Calculated properties

Within DD-PBE0 on HSE06 geometries, an Au interstitial (Au_i) in 4H-SiC (P6_3mc) (4H polytype, charge +2, spin 1/2, about Cs symmetry, nucleus: Si with 4 C at 1.83 to 1.90 Å, 1.83 Å from the atom with the most spin) (remark: the isotropic part lacks core polarization) is found to have an A_iso(²⁹Si) of 19.2 MHz and an anisotropic part b of the silicon-29 hyperfine interaction (where A∥ = a + 2b) of 0.13 MHz. Within DD-PBE0 on HSE06 geometries, a pair made of a Ga substitutional and a Ni interstitial (Ga_Si–Ni_i) in Si (charge 0, spin 1/2, about Cs symmetry, nucleus: Si with 4 Si at 2.34 to 2.36 Å, 4.51 Å from the atom with the most spin, mean of 2 alike) (remark: the isotropic part lacks core polarization) is found to have an A_iso(²⁹Si) of -12.0 MHz and an anisotropic part b of the silicon-29 hyperfine interaction (where A∥ = a + 2b) of -3.49 MHz.